Computed values

[PET-MAD-S 1.6 (machine-learned potential)] BiSb3Se4Te2, sheet, -1.6% biaxial strain in its plane: energy relative to the unstrained cell = 3.607 meV/atom, mean in-plane stress, positive in tension = -1.246 N/m
[SevenNet-0 (machine-learned potential)] AlInO3 (R3c), -0.5% isotropic strain within the (10-10) plane: energy relative to the unstrained cell = 0.462 meV/atom, mean in-plane stress, positive in tension = -1.401 GPa